Compound  Space group  Functional  Result
Al7Ni2Sr3  No. 166  DFT (r2SCAN)  bulk modulus 64 GPa
Bi2CrSc6  No. 189  DFT (r2SCAN)  net magnetic moment 0.10 μB/atom
C23H28N2O5  No. 5  r2SCAN+rVV10  electrons per atom (filled shells, C 2p) 2.8; band centre from the valence band top (filled shells, C 2p) -4.78 eV; electrons per atom (filled shells, H 1s) 0.7; band centre from the valence band top (filled shells, H 1s) -5.43 eV; electrons per atom (filled shells, O 2p) 4.5; band centre from the valence band top (filled shells, O 2p) -3.79 eV
BeHBr  Cmc21  r2SCAN + SOC  r2SCAN gap with the coupling 5.44 eV
IrSrB  No. 64  DFT (r2SCAN)  colour CIELAB (L*) 72; colour CIELAB (a*) 0.00; colour CIELAB (b*) -1; colour CIELAB (C*) 1
CuAgAu2  P4/mmm  DFT (r2SCAN)  plasma frequency 7.96 eV; rms Fermi velocity 12.1 ×10⁵ m/s; resistivity times mean free path 9.84 ×10⁻¹⁶ Ω m²; lowest plasma frequency 7.76 eV; highest plasma frequency 8.07 eV; resistivity times mean free path along best axis 9.48 ×10⁻¹⁶ Ω m²
VCuS2  No. 160  DFT (r2SCAN)  electrons per atom (filled shells, Cu 3d) 9.7; band centre from the valence band top (filled shells, Cu 3d) -2.66 eV; electrons per atom (filled shells, V 3d) 3.9; band centre from the valence band top (filled shells, V 3d) -2.28 eV; electrons per atom (filled shells, S 3p) 4.7; band centre from the valence band top (filled shells, S 3p) -4.55 eV
ThSrBa2Se7  No. 44  r2SCAN+rVV10  distance to the next valence band 0.22 eV
ScLa3Sb2  No. 71  r2SCAN+rVV10  states at Fermi level with spin-orbit coupling 0.86 per eV per atom
SrSF  C2/m  DFT (r2SCAN)  electron density of states mass 5.6 m_e; effective density of conduction states at 300 K 3.3e+20 per cm³; distance to the next conduction band 1.74 eV; hole mass 3.1 m_e; hole density of states mass 5.1 m_e; effective density of valence states at 300 K 2.9e+20 per cm³
MnAg7  Fm-3m  DFT (r2SCAN)  net magnetic moment 0.00 μB/atom
PbIn2Cl4  Pbam  hybrid DFT (HSE06)  theoretical least direct gap 2.89 eV; theoretical band gap with spin-orbit coupling 2.59 eV; theoretical least direct gap with spin-orbit coupling 2.76 eV
strontium sulfate (SrSO4)  No. 62  DFT (r2SCAN)  distance to the next valence band 0.00 eV
PtBi6PbI12  No. 148  r2SCAN+rVV10  mean Bader basin volume (Pb) 26.6 Å³; mean Bader basin volume (Bi) 26.6 Å³; mean Bader basin volume (Pt) 25.6 Å³; mean Bader basin volume (I) 49.0 Å³
C8H14O4  No. 14  r2SCAN+rVV10  electrons per atom (filled shells, C 2p) 2.8; band centre from the valence band top (filled shells, C 2p) -4.23 eV; electrons per atom (filled shells, H 1s) 0.8; band centre from the valence band top (filled shells, H 1s) -4.63 eV; electrons per atom (filled shells, O 2p) 4.5; band centre from the valence band top (filled shells, O 2p) -3.55 eV
AgNaC2  No. 123  DFT (r2SCAN)  theoretical least direct gap 1.93 eV